Calculated properties

Calculations on HfTi3Pd12 [P4/mmm] with DFT-r2SCAN yield an electrons per atom (filled shells, Hf 5d) of 2.7, a band centre from the Fermi level (filled shells, Hf 5d) of -3.99 eV, an electrons per atom (filled shells, Ti 3d) of 2.7, a band centre from the Fermi level (filled shells, Ti 3d) of -3.12 eV, an electrons per atom (filled shells, Pd 4d) of 9.3 and a band centre from the Fermi level (filled shells, Pd 4d) of -3.89 eV.
Calculations on Sr2InGaTe5 [Cmc2_1] with r2SCAN+rVV10 yield an electrons per atom (filled shells, Te 5s) of 1.8, a band centre from the valence band top (filled shells, Te 5s) of -10.50 eV, an electrons per atom (filled shells, Te 5p) of 4.7 and a band centre from the valence band top (filled shells, Te 5p) of -1.86 eV.
Calculations on C18H16N2O6 [P-1] with r2SCAN+rVV10 yield an electrons per atom (filled shells, N 2p) of 3.2 and a band centre from the valence band top (filled shells, N 2p) of -4.41 eV.
With DFT-r2SCAN, we obtain for Y2UAs3 [I4/mmm] an electrons per atom (filled shells, As 4p) of 3.8 and a band centre from the Fermi level (filled shells, As 4p) of -2.71 eV.
Calculations on C6H10Cl2N2 [C2/c] with r2SCAN+rVV10 yield an electrons per atom (filled shells, Cl 3p) of 5.7 and a band centre from the valence band top (filled shells, Cl 3p) of -0.84 eV.
With r2SCAN+U, we obtain for AcWO4 [C2/c] an electrons per atom (filled shells, O 2p) of 4.8 and a band centre from the valence band top (filled shells, O 2p) of -4.28 eV.
With r2SCAN+rVV10, we obtain for GdI4 [C2/m] an electrons per atom (filled shells, Gd 5d) of 1.8, an electrons per atom (filled shells, Gd 4f) of 7.1, a band centre from the valence band top (filled shells, Gd 4f) of -4.81 eV, an electrons per atom (filled shells, I 5p) of 5.2 and a band centre from the valence band top (filled shells, I 5p) of -1.62 eV.
With DFT-r2SCAN, we obtain for PdCu2Zn2 [Immm] an electrons per atom (filled shells, Pd 4d) of 9.5, a band centre from the Fermi level (filled shells, Pd 4d) of -3.11 eV, an electrons per atom (filled shells, Cu 3d) of 9.8, a band centre from the Fermi level (filled shells, Cu 3d) of -3.07 eV, an electrons per atom (filled shells, Zn 3d) of 10 and a band centre from the Fermi level (filled shells, Zn 3d) of -7.60 eV.
Calculations on Cs4MnAs2Cl12 [R-3m] with r2SCAN+U+rVV10 yield an electrons per atom (filled shells, As 4p) of 2.2, an electrons per atom (filled shells, Cl 3p) of 5.5 and a band centre from the valence band top (filled shells, Cl 3p) of -2.51 eV.
Calculations on Y4OsBr4 [C2/c] with r2SCAN+rVV10 yield an electrons per atom (filled shells, Y 4d) of 1.9, a band centre from the valence band top (filled shells, Y 4d) of -2.46 eV, an electrons per atom (filled shells, Os 5d) of 6.9, a band centre from the valence band top (filled shells, Os 5d) of -2.25 eV, an electrons per atom (filled shells, Br 4p) of 5.4 and a band centre from the valence band top (filled shells, Br 4p) of -5.59 eV.
Calculations on C18H12CuN2O2 [P2_1/c] with r2SCAN+rVV10 yield an electrons per atom (filled shells, C 2p) of 2.7, a band centre from the valence band top (filled shells, C 2p) of -5.50 eV, an electrons per atom (filled shells, O 2p) of 4.8 and a band centre from the valence band top (filled shells, O 2p) of -4.01 eV.
Calculations on RbHgPd2F8 [P-1] with DFT-r2SCAN yield an electrons per atom (filled shells, F 2p) of 5.6 and a band centre from the valence band top (filled shells, F 2p) of -3.91 eV.
Calculations on SrAg2Al10 [Fmmm] with DFT-r2SCAN yield an electrons per atom (filled shells, Ag 4d) of 9.7, a band centre from the Fermi level (filled shells, Ag 4d) of -6.24 eV, an electrons per atom (filled shells, Al 3p) of 2.2 and a band centre from the Fermi level (filled shells, Al 3p) of -4.07 eV.
With DFT-r2SCAN, we obtain for La3PdPt2 [R-3c] an electrons per atom (filled shells, La 5d) of 2.1, a band centre from the Fermi level (filled shells, La 5d) of -2.57 eV, an electrons per atom (filled shells, La 4f) of 0.2, a band centre from the Fermi level (filled shells, La 4f) of -2.74 eV, an electrons per atom (filled shells, Pd 4d) of 9.2 and a band centre from the Fermi level (filled shells, Pd 4d) of -3.63 eV.
With DFT-r2SCAN, we obtain for Ca3RuGa3 [C2/m] an electrons per atom (filled shells, Ru 4d) of 7.7, a band centre from the Fermi level (filled shells, Ru 4d) of -1.77 eV, an electrons per atom (filled shells, Ga 4s) of 1.4, a band centre from the Fermi level (filled shells, Ga 4s) of -6.17 eV, an electrons per atom (filled shells, Ga 4p) of 2.7 and a band centre from the Fermi level (filled shells, Ga 4p) of -1.86 eV.
Calculations on Sr2Ca5Sn3N2 [Cmmm] with DFT-r2SCAN yield an electrons per atom (filled shells, Sn 5s) of 1.7, a band centre from the Fermi level (filled shells, Sn 5s) of -6.90 eV, an electrons per atom (filled shells, Sn 5p) of 3.8, a band centre from the Fermi level (filled shells, Sn 5p) of -1.54 eV, an electrons per atom (filled shells, N 2p) of 4.9 and a band centre from the Fermi level (filled shells, N 2p) of -1.83 eV.
Calculations on BaY2MgO5 [Immm] with DFT-r2SCAN yield an electrons per atom (filled shells, Ba 5p) of 5.9, a band centre from the valence band top (filled shells, Ba 5p) of -11.02 eV, an electrons per atom (filled shells, Y 4d) of 1.3, a band centre from the valence band top (filled shells, Y 4d) of -2.09 eV, an electrons per atom (filled shells, O 2p) of 5.2 and a band centre from the valence band top (filled shells, O 2p) of -1.49 eV.
With r2SCAN+U+rVV10, we obtain for molybdenum trichloride [P-31c] an electrons per atom (filled shells, Mo 4d) of 4.5, a band centre from the valence band top (filled shells, Mo 4d) of -2.55 eV, an electrons per atom (filled shells, Cl 3p) of 5.4 and a band centre from the valence band top (filled shells, Cl 3p) of -2.48 eV.
Calculations on V3W2Mo3 [Immm] with DFT-r2SCAN yield an electrons per atom (filled shells, V 3d) of 3.9, a band centre from the Fermi level (filled shells, V 3d) of -1.57 eV, an electrons per atom (filled shells, W 5d) of 4.9, a band centre from the Fermi level (filled shells, W 5d) of -2.54 eV, an electrons per atom (filled shells, Mo 4d) of 5.3 and a band centre from the Fermi level (filled shells, Mo 4d) of -2.55 eV.
Calculations on CsPu(AsO4)2 [P-3] with r2SCAN+U yield an electrons per atom (filled shells, As 4s) of 0.5, a band centre from the valence band top (filled shells, As 4s) of -8.06 eV, an electrons per atom (filled shells, As 4p) of 1.2, a band centre from the valence band top (filled shells, As 4p) of -4.38 eV, an electrons per atom (filled shells, O 2p) of 4.8 and a band centre from the valence band top (filled shells, O 2p) of -2.18 eV.
With DFT-r2SCAN, we obtain for ScZrTi2As2 [I4mm] an electrons per atom (filled shells, Sc 3d) of 2.0, a band centre from the Fermi level (filled shells, Sc 3d) of -1.94 eV, an electrons per atom (filled shells, Zr 4d) of 3.3, a band centre from the Fermi level (filled shells, Zr 4d) of -2.14 eV, an electrons per atom (filled shells, Ti 3d) of 3.0 and a band centre from the Fermi level (filled shells, Ti 3d) of -1.63 eV.
With DFT-r2SCAN, we obtain for Sc12Ni5Al [Immm] an electrons per atom (filled shells, Sc 3d) of 1.9, a band centre from the Fermi level (filled shells, Sc 3d) of -1.47 eV, an electrons per atom (filled shells, Ni 3d) of 8.9, a band centre from the Fermi level (filled shells, Ni 3d) of -2.31 eV, an electrons per atom (filled shells, Al 3p) of 3.0 and a band centre from the Fermi level (filled shells, Al 3p) of -1.74 eV.
With r2SCAN+rVV10, we obtain for Tl2CaBr4 [Pbam] an electrons per atom (filled shells, Tl 6s) of 2.0, a band centre from the valence band top (filled shells, Tl 6s) of -3.49 eV, an electrons per atom (filled shells, Tl 6p) of 0.8, an electrons per atom (filled shells, Br 4p) of 5.5 and a band centre from the valence band top (filled shells, Br 4p) of -1.75 eV.
With DFT-r2SCAN, we obtain for SrScAsH2 [Cmcm] an electrons per atom (filled shells, Sc 3d) of 1.7, a band centre from the Fermi level (filled shells, Sc 3d) of -2.69 eV, an electrons per atom (filled shells, As 4s) of 1.6, a band centre from the Fermi level (filled shells, As 4s) of -10.57 eV, an electrons per atom (filled shells, As 4p) of 4.3 and a band centre from the Fermi level (filled shells, As 4p) of -2.37 eV.